{"compound": "CuSbSe", "space_group": "Pnma", "system": "elements: Sb and Se", "method": "r²SCAN", "lowest Sb–Se antisite pair formation energy [eV]": 1.11}